First-principles data

crystal & symmetry & system & theory & remark & result & measured \\
\hline
Cs$_{3}$H$_{2}$F & Immm, No. 71 & - & r2SCAN+D3(BJ) & doubtful & conduction-band effective mass 0.76 m₀ & - \\
GaAl$_{3}$As$_{2}$Sb$_{2}$ & P3m1, No. 156 & - & DFT-PBEsol & - & stiffness matrix element C44 25.78 GPa; Voigt-Reuss-Hill Poisson ratio ν$_{VRH}$ 0.277; empirically predicted hardness H$_{V}$ 4.689 GPa; longitudinal sound velocity v$_{l}$ (polycrystalline) 4.808 km s⁻¹; transverse acoustic velocity v$_{T}$ in polycrystalline form 2.668 km s⁻¹; θ$_{D}$ from the mean sound velocity 299.1 K & - \\
In$_{5}$As$_{4}$Sb & R3m, No. 160 & - & PET-MAD-S 1.6 (machine-learned potential) & - & V/N 29.6 A^3/atom & - \\
TiCoIrSn & I-4m2, No. 119 & - & SevenNet-0 (machine-learned potential) & doubtful: it relaxed to a cell whose proportions differ from the given one's by over 8%; without LO-TO splitting & highest-frequency Γ mode without LO–TO splitting 184 cm⁻¹ & - \\
Si & P21/m & at 6 GPa & DFT-PBEsol & without LO-TO splitting & highest-frequency Γ mode without LO–TO splitting 574 cm⁻¹ & Si (Fd-3m) at ambient pressure: highest zone-centre phonon 523 cm⁻¹ (298 K, Raman scattering) \\
Cd$_{2}$Sn$_{2}$AsSb$_{3}$ & C2, No. 5 & under uniaxial strain of -1.5% in the [100] direction & DFT-r2SCAN & - & V/N 33.0 A^3/atom & - \\
SrLuAuS$_{3}$ & Cmcm, No. 63 & - & DFT-r2SCAN & - & E$_{f}$ -1.76 eV atom⁻¹ & - \\
RuNiAl$_{2}$ & Cmmm, No. 65 & - & DFT (LDA) & - & average DOS within approximately ±0.2 eV of the Fermi level 0.237 states/eV per atom & - \\
NaIrF$_{6}$ & R-3m, No. 166 & - & DFT-PBEsol & - & softest optical mode frequency at q = 0 (negative if unstable) -61.72 cm⁻¹ & - \\
Mg3Hf3Ir3In2Ga & Imm2 & - & DFT (LDA) & doubtful: it includes the strain energy of another functional's geometry & mixing energy relative to MgHfIrIn and MgHfIrGa in the F-43m structure 1.700 meV atom⁻¹ & - \\
ScAuTe$_{3}$ & Cmc2$_{1}$, No. 36 & - & SOGGA11 & doubtful: it includes the strain energy of another functional's geometry & E$_{f}$ -0.58 eV atom⁻¹ & - \\
CaLa$_{2}$Ru & P4/mmm, No. 123 & - & LAK & - & V/N 34.3 A^3/atom & - \\
InSe & F-43m, No. 216 & - & rVV10 & - & V/N 35.9 A^3/atom & - \\
MgCdZn & Imma, No. 74 & - & MACE-MPA-0 (machine-learned potential) & without LO-TO splitting & highest-frequency Γ mode without LO–TO splitting 216 cm⁻¹ & - \\
AgTlSe$_{2}$O$_{8}$ & C2/m, No. 12 & - & r2SCAN0 & - & calculated bandgap energy 2.57 eV & - \\
Ga3NSb2 & I-4m2 & - & DFT-HSE06 & - & softest optical mode frequency at q = 0 (negative if unstable) 34.55 cm⁻¹ & - \\